First-principles data

Within transition-state theory on ωB97M-V//r²SCAN+rVV10, the reaction O-H* + HfCp(OMe)3 → O-Hf(C5H5)(OMe)2* + MeOH (HfCp(OMe)3 = (cyclopentadienyl)trimethoxohafnium) at a full inhibitor layer of (dimethylamino)trimethylsilane (bound by SiMe3(NMe2) + H* → SiC3H9* + C2H7N; 2.8 per nm²) on amorphous SiO₂ surface with an OH density of 4.1 nm⁻² (A = 1.45 nm², P = 10 Pa) (remark: not checked against measurements; one patch of a glass that a learned potential made; the slab has a lower form; with estimated vibrations) is found to have an Arrhenius activation energy at 250 °C, relative to the adsorbed state of 1.21 eV, a base-10 logarithm of the unimolecular rate constant from the adsorbed state in s⁻¹ at 250 °C of -4.4, a log10(k_rev/s⁻¹) at 250 °C of 9.1 and a log10 of the fraction of impinging molecules that react at 250 °C of -15.7.
The reaction [C5H7O2]* + Ru(C6H6)(chd) → [C5H7O2]Ru(C6H6)* + chd (Ru(C6H6)(chd) = (benzene)(1,3-cyclohexadiene)ruthenium) at a full inhibitor layer of acetylacetone (enol) (bound by Hacac + NH2* → C5H7O2* + NH3; 3.4 per nm²), less one molecule per cell, on NH₂/NH-terminated amorphous Si₃N₄ (4.3 NH₂/nm², 4.3 NH/nm²) (A = 1.16 nm², P = 10 Pa) was studied in transition-state theory on rev-vdW-DF2//r²SCAN+rVV10 (remark: not checked against measurements; from a constrained structure, not a true saddle; its edge-sharing tetrahedra may be unusually reactive; one patch of a glass that a learned potential made; the slab has a lower form; the true top may be higher; with estimated vibrations), where its Arrhenius activation energy at 250 °C, relative to the adsorbed state equals 2.54 eV, its base-10 logarithm of the unimolecular rate constant from the adsorbed state in s⁻¹ at 250 °C equals -11.2 and its log10 of the fraction of impinging molecules that react at 250 °C equals -24.9.
The reaction O-H* + SiMe2(nBu)(NMe2) → O-SiMe2(nBu)* + HNMe2 (SiMe2(nBu)(NMe2) = butyl(dimethylamino)dimethylsilane) on amorphous HfO₂ surface with an OH density of 6.7 nm⁻² (A = 1.19 nm², P = 10 Pa) was studied in transition-state theory on r²SCAN+rVV10 (remark: this method missed its lab check on sticking probabilities; crowded by its periodic images; one patch of a glass that a learned potential made), where its Arrhenius activation energy at 250 °C, relative to the adsorbed state equals 1.12 eV, its log10 of the pre-exponential factor for the reaction from the adsorbed state in s⁻¹ at 250 °C equals 11.9 and its base-10 logarithm of the unimolecular rate constant from the adsorbed state in s⁻¹ at 250 °C equals 1.1.
Within transition-state theory on rev-vdW-DF2//r²SCAN+rVV10, the reaction C6H9* + H2 → hexyne + H* at a full inhibitor layer of 3-hexyne (bound by hexyne → C6H9* + ½ H2; 3.4 per nm²) on clean W(110) (A = 1.48 nm², P = 10 Pa) (remark: r2SCAN+rVV10 missed its lab check on layers' densities and losses; a barrierless path may exist; a higher saddle may lie on the way; the saddle may be that of another motion) is found to have an Arrhenius activation energy at 250 °C, relative to the adsorbed state of 0.85 eV, a base-10 logarithm of the unimolecular rate constant from the adsorbed state in s⁻¹ at 250 °C of 4.9, a log10(k_rev/s⁻¹) at 250 °C of -0.6 and a log10 of the fraction of impinging molecules that react at 250 °C of -22.0.
The reaction Ru(EtCp)(NC4H4) → C11H12NRu* + H* (by C-H scission; Ru(EtCp)(NC4H4) = (ethylcyclopentadienyl)(pyrrolyl)ruthenium) at a full inhibitor layer of (dimethylamino)trimethylsilane (bound by SiMe3(NMe2) → SiC5H14N* + ½ H2; 1.9 per nm²) on clean Ru(0001) (A = 1.57 nm², P = 10 Pa) was studied in transition-state theory on r²SCAN+rVV10 (remark: not checked against measurements; from a constrained structure, not a true saddle; the inhibitors move aside, over an unknown barrier; the top may be a constrained point on the way into the layer; with estimated vibrations), where its Arrhenius activation energy at 250 °C, relative to the adsorbed state equals 0.79 eV, its log10 of the pre-exponential factor for the reaction from the adsorbed state in s⁻¹ at 250 °C equals 12.1, its base-10 logarithm of the unimolecular rate constant from the adsorbed state in s⁻¹ at 250 °C equals 4.4, its log10(k_rev/s⁻¹) at 250 °C equals 1.4 and its log10 of the fraction of impinging molecules that react at 250 °C equals -7.7.
Within transition-state theory on r²SCAN+rVV10, the reaction BuSH → SBu* + H* (by S-H scission; BuSH = butanethiol) on bare Cu(100) (1.01 nm² cell, gas at 10 Pa) (remark: this method missed its lab check on sticking probabilities) is found to have an Arrhenius activation energy at 250 °C, relative to the adsorbed state of 0.22 eV, a log10 of the pre-exponential factor for the reaction from the adsorbed state in s⁻¹ at 250 °C of 13.1, a base-10 logarithm of the unimolecular rate constant from the adsorbed state in s⁻¹ at 250 °C of 11.0, a log10(k_rev/s⁻¹) at 250 °C of -1.2 and a log10 of the fraction of impinging molecules that react at 250 °C of 0.0.
Within transition-state theory on rev-vdW-DF2//r²SCAN+rVV10, the reaction O-H* + MoCl5 → O-MoCl4* + HCl at a full inhibitor layer of butyl(dimethylamino)dimethylsilane (bound by SiMe2(nBu)(NMe2) + H* → SiC6H15* + C2H7N; 2.7 per nm²), less one molecule per cell, on amorphous Al₂O₃ surface with an OH density of 7.2 nm⁻² (A = 1.11 nm², P = 10 Pa) (remark: not checked against measurements; an unconfirmed saddle; one patch of a glass that a learned potential made; the reference layer relaxed to a lower form; the slab has a lower form; with estimated vibrations) is found to have an Arrhenius activation energy at 400 °C, relative to the adsorbed state of 1.13 eV, a base-10 logarithm of the unimolecular rate constant from the adsorbed state in s⁻¹ at 400 °C of 4.8 and a log10 of the fraction of impinging molecules that react at 400 °C of -6.5.